When GaNiSc2 (P4/mmm) is calculated with r²SCAN, the elastic constant (C11) is 150 GPa, the elastic constant (C12) is 65.9 GPa, the elastic constant (C13) is 84.8 GPa, the elastic constant (C33) is 122 GPa, the elastic constant (C44) is 61.8 GPa and the elastic constant (C66) is 64.3 GPa.
We ran r2SCAN shifted to the HSE06 gap on PbCu2Se3O9 (P-1) and found that its onset of direct absorption at 1 per μm is 3.58 eV, its calculated onset above band gap is 0.22 eV, its onset of direct absorption at 10 per μm is 3.75 eV, its direct absorption at 589 nm is 0.00 per μm and its efficiency of an ideal solar cell 0.5 μm thick by direct absorption is 1.2 %.
We ran GW (G0W0@r2SCAN) on Y2S3O12 (R-3c) and found that its calculated least direct gap is 9.43 eV, its quasiparticle weight at valence top is 0.80, its quasiparticle weight at conduction bottom is 0.88, its calculated band gap with spin-orbit coupling is 9.42 eV and its calculated least direct gap with spin-orbit coupling is 9.42 eV.
When ZnCu2La (P6_3/mmc) is calculated with r²SCAN, the interband ε2 (3 eV) is 7.8 and the interband ε2 (5 eV) is 7.9.
When Ga4Au3NiCa2 (P-4m2) is calculated with r²SCAN, the reflectance (450 nm) is 61 %, the reflectance (550 nm) is 64 %, the reflectance (633 nm) is 67 % and the reflectance (650 nm) is 67 %.
We ran r2SCAN+rVV10 on YAgK2Br6 (P2_1/c) and found that its calculated least direct gap is 3.84 eV.
We ran r²SCAN on PtRh2RuLa6 (R3) and found that its calculated band gap with spin-orbit coupling is 0.00 eV.
When SnAu2AgTe4 (I-42m) is calculated with r2SCAN+rVV10, the unscreened plasma energy of free electrons is 3.08 eV, the least unscreened plasma energy over polarisations is 2.96 eV, the lowest plasmon is 12.39 eV, the sunlight absorbed by an opaque piece is 65 %, the daylight through a 10 nm film is 55 % and the width of hyperbolic range is 0.00 eV.
We ran HSE06 on TlIn2AcBr6 (R3) and found that its calculated band gap is 3.44 eV.
We ran r²SCAN on YTiBO5 (C2/c) and found that its calculated band gap is 3.17 eV.
When KYbBr3 (Cm) is calculated with r2SCAN+rVV10 shifted to the HSE06 gap, the calculated onset above band gap is 0.93 eV, the onset of direct absorption at 10 per μm is 3.72 eV, the direct absorption at 589 nm is 0.00 per μm and the efficiency of an ideal solar cell 0.5 μm thick by direct absorption is 7.2 %.
We ran r²SCAN on Sn2Gd (Cmcm) and found that its field gradient Vzz (Gd) is -1.80 ×10²¹ V/m², its field gradient's asymmetry (Gd) is 0.21, its quadrupole coupling size (Gd) is 55.2 MHz and its highest NQR line (Gd) is 27.8 MHz.
When InAg3S3 (P2_1/c) is calculated with r²SCAN, the electrons per atom (filled shells, Ag 4d) is 9.8, the band centre from the valence band top (filled shells, Ag 4d) is -3.44 eV, the electrons per atom (filled shells, In 5s) is 1.0, the band centre from the valence band top (filled shells, In 5s) is -6.54 eV, the electrons per atom (filled shells, In 5p) is 1.6 and the electrons per atom (filled shells, S 3p) is 4.8.
When Pt6Pd2Co (P-6m2) is calculated with r²SCAN, the net magnetic moment is 0.00 μB/atom.
We ran r²SCAN on IrRhTa6 (Pm-3) and found that its mean Bader basin volume (Ta) is 15.3 Å³, its mean Bader basin volume (Rh) is 20.7 Å³ and its mean Bader basin volume (Ir) is 23.2 Å³.
We ran GW (G0W0@r2SCAN) on MoZnF6 (R-3) and found that its calculated least direct gap is 3.66 eV, its calculated band gap with spin-orbit coupling is 3.55 eV, its distance between the two spins' valence tops is 3.83 eV, its distance between the two spins' conduction bottoms is 0.85 eV, its quasiparticle weight at valence top is 0.77 and its quasiparticle weight at conduction bottom is 0.77.
When Rb3HIBr (C2/m) is calculated with r2SCAN+rVV10 shifted to the HSE06 gap, the refractive index at long wavelengths is 1.63, the electronic permittivity is 2.66, the refractive index at 589 nm is 1.66, the birefringence at long wavelengths is 0.002, the birefringence at 589 nm is 0.006 and the Abbe number is 26.
When ZnAl2Br8 (C2/m) is calculated with HSE06, the calculated least direct gap is 4.60 eV and the calculated band gap with spin-orbit coupling is 4.55 eV.
When CoCs5O2Te (P4/mmm) is calculated with r2SCAN+rVV10, the electron mass (in the ab plane) is 1.5 m_e and the electron mass (along c) is 0.55 m_e.
We ran r2SCAN+rVV10 on Na3KCl4 (Cmmm) and found that its electrons per atom (filled shells, K 3p) is 6.0, its band centre from the valence band top (filled shells, K 3p) is -10.65 eV, its electrons per atom (filled shells, Cl 3p) is 5.8 and its band centre from the valence band top (filled shells, Cl 3p) is -0.72 eV.
We ran r²SCAN on Sn4AlZn3Sr2 (P-4m2) and found that its mean interband ε2 from 800 to 2500 nm is 16.
We ran r2SCAN+rVV10 on Bi3LuO4Cl4 (Amm2) and found that its electrons per atom (filled shells, Lu 5d) is 1.2, its band centre from the valence band top (filled shells, Lu 5d) is -2.77 eV, its electrons per atom (filled shells, Lu 4f) is 14, its band centre from the valence band top (filled shells, Lu 4f) is -2.69 eV, its electrons per atom (filled shells, Bi 6s) is 1.8 and its band centre from the valence band top (filled shells, Bi 6s) is -8.10 eV.
When BaAu3Al2 (Cmcm) is calculated with r²SCAN, the elastic constant (C44) is 39.8 GPa, the elastic constant (C55) is 27.2 GPa and the elastic constant (C66) is 33.9 GPa.
We ran r2SCAN+rVV10 on Pu2CdTl3S6 (C2/m) and found that its mean Bader basin volume (Tl) is 29.3 Å³, its mean Bader basin volume (Cd) is 17.4 Å³, its mean Bader basin volume (Pu) is 19.4 Å³ and its mean Bader basin volume (S) is 27.4 Å³.